InGaZnO₄ in a low-density amorphous state at 5.53 g/cm³, O atom (bonded to 2 In and 1 Ga; to 1 In, 1 Ga and 1 Zn without the defect; 2.53 Å from the defect) at an O vacancy holding one H (charge +1; as H on metal; the missing O was bonded to 2 In and 1 Zn; nearest metals In at 1.9 Å, In at 2.0 Å, In at 3.2 Å, Zn at 3.4 Å and In at 3.4 Å); HSE06 on r2SCAN geometries (remark: such values missed their lab check; a learned potential made the glass; includes a lasting rearrangement of the glass); ¹⁷O quadrupole coupling constant (C_Q) 6.07 MHz